1. MgYAu2 (P4/mmm), (110) surface, 7.2 Å film: WC (remark: doubtful: it includes the strain energy of another functional's geometry) specific surface energy 1.0 J/m^2
2. Ca$_{2}$Ni$_{2}$Zn (Immm), (100) surface, thickness t = 6.1 Å: r²SCAN+rVV10 specific surface energy 1.2 J/m^2
3. RhPoBr, V$_\text{Br}$[0] center in a sheet, simulation box of 36 atoms: GGA-PBEsol ionization potential (IP) 4.3 eV
4. B1 CaPo: HSE (remark: doubtful: the differences between the cells may be largely numerical noise or rounding) bulk modulus B$_{0}$ 33 GPa
5. Rb$_{4}$K$_{2}$AsBi (P3m1): MN12-SX calculated band gap 0.3 eV
6. CaCuBi (P4/nmm): GGA-PBEsol ΔE$_{f}$ -0.5 eV/atom
7. Na$_{6}$AsBi (P-6m2), (11-20) surface, thickness t = 7.9 Å: r²SCAN E$_{vac}$ − E$_{CBM}$ 3.4 eV
8. Al$_{8}$PAs$_{6}$Sb (Pmm2), Se$_\text{Sb}$ center, 1/4 substitution: HSE calculated width of the largest electronic gap close to E$_{F}$ 1.649 eV, calculated electronic gap between occupied and empty levels 0.000 eV
9. BaSiF6 (R-3m), (11-20) surface, 3.6 Å film: DFT-LDA calculated band gap 6.7 eV
10. wurtzite MgSe, Cr$_\text{Mg}$ center, 1/24 substitution: HSE calculated width of the largest electronic gap close to E$_{F}$ 2.270 eV, calculated electronic gap between occupied and empty levels 2.270 eV, net spin magnetic moment per cell 4 μB, highest spin magnetic moment among all atomic sites 3.633 μB; vs lab value: undoped MgSe (zinc blende, F-43m): band gap 4.05 eV (300 K)
11. CaLaPd$_{2}$P$_{2}$ (C2/m): r²SCAN calculated band gap 0.0 eV
12. SnPt$_{2}$SSe$_{5}$ (P3m1), V$_\text{Pt}$[0] center (next to 3 S and 3 Se), simulation box of 36 atoms: r²SCAN+rVV10 calculated electronic gap between occupied and empty levels 0.000 eV
13. Cs$_{2}$Tl$_{3}$I$_{5}$ (C2/m): r²SCAN (remark: doubtful) hole effective mass (harmonic mean over directions) 0.921 m₀
14. Mg$_{3}$Zn$_{3}$S$_{4}$Se$_{2}$ (Cm), Al$_\text{Zn}$ center (site 1 of 3), 16.7% Al-doped: GGA-PBEsol calculated width of the largest electronic gap close to E$_{F}$ 2.161 eV, calculated electronic gap between occupied and empty levels 0.000 eV
15. HfZr$_{2}$TiN$_{4}$ (C2/m), V$_\text{Hf}$[0] center, 32-atom supercell, referenced to the pure elements: PET-OMAD-S (machine-learned potential) ΔE$_{f}$ 3.5 eV
16. CdZn$_{4}$S$_{2}$Te$_{3}$ (Cm), (010) surface, thickness t = 4.2 Å: r²SCAN E$_{vac}$ − E$_{CBM}$ 3.0 eV
17. InTaO$_{3}$ (C2/m), (010) surface, thickness t = 8.3 Å: HISS (remark: doubtful: it includes the strain energy of another functional's geometry) specific surface energy 0.9 J/m^2
18. Ge$_{3}$Si (P2$_{1}$/m): HSE calculated minimum direct band gap 0.565 eV
19. Ca$_{4}$PdAu$_{3}$Al$_{4}$Ge$_{4}$ (R3m): GGA-PBEsol ΔE$_{f}$ -0.5 eV/atom
20. La2Rh3NiAs4 (P-4m2): PET-OMat-S (machine-learned potential) ΔE$_{f}$ -0.9 eV/atom
21. In8Te4Se3S (P3m1), Sb substituting for Te (site 1 of 4), 1 in 12: r²SCAN+D3(BJ)-ATM calculated width of the largest electronic gap close to E$_{F}$ 0.224 eV, calculated electronic gap between occupied and empty levels 0.000 eV
22. Se$_{2}$S (P2$_{1}$), Cl$_\text{Se}$ center (site 2 of 2), 1/24 substitution: rVV10 substitution energy E$_{sub}$ 0.5 eV
23. Mg$_{2}$IrInO$_{6}$ (R3): DFT-LDA (remark: not the ground state; doubtful: the moment doesn't fit the electron count, so bands are partly filled on this k-mesh) calculated width of the largest electronic gap close to E$_{F}$ 2.004 eV, calculated electronic gap between occupied and empty levels 0.000 eV
24. WMo, thin (100)-oriented layer, thickness ≈ 8 Å, Nb substituted for the outermost Mo: GGA-PBEsol calculated band gap 0.0 eV
25. Y$_{2}$C$_{3}$N$_{6}$ (C2/m): HSE calculated width of the largest electronic gap close to E$_{F}$ 3.596 eV, calculated electronic gap between occupied and empty levels 3.596 eV
26. PtPd6Au (P4/mmm): GGA-PBEsol D(E) averaged from about 0.4 eV below to about 0.4 eV above E$_{F}$ 1.560 states/eV per atom
27. Mn$_{3}$Sb, thin (111)-oriented layer, thickness ≈ 9 Å, Fe substituted for the outermost Mn: HSE (remark: doubtful) work function Φ 4.2 eV
28. NiCl$_{2}$ (P6$_{3}$mc), free-standing 2D crystal, 2 ML: rVV10 hole effective mass (harmonic mean over directions) 0.885 m₀, highest spin magnetic moment among all atomic sites 1.490 μB
29. Y$_{3}$Te$_{2}$S$_{2}$ (C2/m), (001) surface, thickness t = 7.2 Å: HSEsol (remark: doubtful: it includes the strain energy of another functional's geometry) specific surface energy 0.4 J/m^2
30. Zr$_{2}$TaFe (P4mm), (110) surface, thickness t = 6.6 Å: HSE (remark: doubtful: it includes the strain energy of another functional's geometry) specific surface energy 1.8 J/m^2
31. Y$_{4}$HfRh$_{5}$ (P4/mmm): r²SCAN D(E) averaged from about 0.2 eV below to about 0.2 eV above E$_{F}$ 0.464 states/eV per atom
32. CuC$_{4}$N$_{2}$H$_{4}$Cl$_{2}$, C$_\text{N}$[0] center in a sheet, 26-atom supercell, referenced to the pure elements: r²SCAN+rVV10 ΔE$_{f}$ 1.1 eV